Calculated properties

BLYP predicts that In2Sc5N7 in C2/m (remark: doubtful: it includes the strain energy of another functional's geometry) has an E_f of -1.19 eV per atom.
PET-MAD-S 1.6 (machine-learned potential) gives Y2ScAl3N6 in C2/m, no. 12 an E_f of -1.59 eV per atom.